How well do first-principles methods describe SrZnBi2 (I4/mmm)?

### Lattice constant a
| source | value | notes |
|---|---|---|
| DFT-r2SCAN | 4.562 Å | calculated |
| lab | 4.64 Å | D023 |

### Lattice constant c
| source | value | notes |
|---|---|---|
| DFT-r2SCAN | 23.05 Å | calculated |
| lab | 21.96 Å | D023 |